Experimentally, unstrained CdTe (F-43m) has a band gap of 1.44 eV (298 K). When zinc-blende CdTe (space group F-43m) (+1% biaxial strain parallel to (110)) is calculated with GW (G0W0 from PBE), the calculated lowest direct bandgap is 1.349 eV.

We ran DFT-PBEsol on SnTiHfSiO8 (space group I-4m2) (under an applied pressure of 16 GPa) and found that its calculated lowest direct bandgap is 3.203 eV.

When HfSiC2 (space group P3m1) is calculated with GW (G0W0 from PBE), the calculated lowest direct bandgap is 1.169 eV.

We ran HSE06@PBE on ZrHf2SSe5 (space group P3m1) and found that its calculated lowest direct bandgap is 1.963 eV.